First-principles data

- ScCo₄Ge₆ [I4̄2m, no. 121]: r²SCAN unscreened plasma energy of free electrons 2.80 eV, least unscreened plasma energy over polarisations 2.03 eV, lowest plasmon 18.73 eV, sunlight absorbed by an opaque piece 52 %, daylight through a 10 nm film 19 %, width of hyperbolic range 0.00 eV